{"formula": "Ti2Al intermetallic", "sg": "P6_3/mmc, no. 194", "xc": "PET-OMAD-S (machine-learned potential)", "bulk modulus [GPa]": 106}
{"formula": "NaLiIn2Te4 (sodium lithium indium telluride)", "sg": "I-4, no. 82", "xc": "DFT (r2SCAN)", "volume [Å³ per atom]": 36.1}
{"formula": "TaNbRu intermetallic", "sg": "Fmmm, no. 69", "xc": "DFT (PBEsol)", "volume [Å³ per atom]": 16.9}
{"formula": "MgNi5 intermetallic", "sg": "Cmmm, no. 65", "xc": "MACE-MPA-0 (machine-learned potential)", "shear modulus (Hill average) [GPa]": 68.79, "Young's modulus (Hill average) [GPa]": 177.7, "Poisson's ratio (Hill average)": 0.292, "longitudinal speed of sound in a polycrystal [km/s]": 5.590, "transverse speed of sound in a polycrystal [km/s]": 3.031, "elastic Debye temperature [K]": 443.0}
{"formula": "Ti5Cu3 intermetallic", "sg": "P-4m2, no. 115", "xc": "vdW-DF", "density of states within about 0.2 eV of the Fermi level [states/eV per atom]": 1.276, "spin polarisation near the Fermi level [%]": 7.91, "largest spin moment on one atom [μB]": 0.342}
{"formula": "InAl5As3Bi3", "sg": "P3m1, no. 156", "case": "using the InAl5As3Sb3 cell parameters", "xc": "SevenNet-l3i5 (machine-learned potential)", "remark": "without LO-TO splitting", "highest zone-center phonon frequency [cm⁻¹]": 337}
{"formula": "CuAl7", "sg": "P4/mmm", "case": "on the lattice of AgAl7", "xc": "hybrid DFT (HSE06)", "calculated band gap [eV]": 0.00}
{"formula": "MgPtCuTl intermetallic", "sg": "F-43m, no. 216", "xc": "hybrid DFT (HSE06)", "bulk modulus [GPa]": 108}
{"formula": "Ca2IrInN (calcium iridium indium nitride)", "sg": "P4/mmm, no. 123", "xc": "hybrid DFT (HSE06)", "remark": "without LO-TO splitting", "highest zone-center phonon frequency [cm⁻¹]": 792}
{"formula": "Pt2B (platinum boride)", "sg": "P6_3/mmc, no. 194", "xc": "DFT (PBEsol)", "resistivity times mean free path, ρλ (along c) [10⁻¹⁶ Ω m²]": 9.695}
{"formula": "TaVAsP", "sg": "Imm2, no. 44", "xc": "DFT (r2SCAN)", "volume [Å³ per atom]": 15.3}
{"formula": "α-W", "case": "uniaxial strain ε = +1.5% along [110]", "xc": "DFT (r2SCAN)", "electron-phonon coupling constant λ": 0.258, "electrons' mean free path at 300 K [nm]": 19.05, "experimental value": "unstrained W (Im-3m): electron–phonon coupling constant 0.26 (femtosecond pump-probe reflectivity)"}
{"formula": "BeAu2SiSe4", "sg": "I-42m, no. 121", "xc": "DFT (PBEsol)", "volume [Å³ per atom]": 21.7}
{"formula": "WNi3Ga2 intermetallic", "sg": "P4/mmm, no. 123", "xc": "DFT (r2SCAN)", "resistivity from phonons at 300 K (in the basal plane) [μΩ cm]": 13.64, "resistivity from phonons at 300 K (along c) [μΩ cm]": 18.51, "electron-phonon coupling constant λ": 0.428, "electrons' mean free path at 300 K [nm]": 7.178}
{"formula": "LaAl3", "sg": "Pm-3m", "xc": "SG4", "remark": "doubtful", "density of states within about 0.2 eV of the Fermi level [states/eV per atom]": 0.451, "mean Fermi velocity [10⁵ m/s]": 6.036}
{"formula": "Pd2HfGe2 (palladium hafnium germanide)", "sg": "I4/mmm, no. 139", "xc": "DFT (PBEsol)", "volume [Å³ per atom]": 16.5}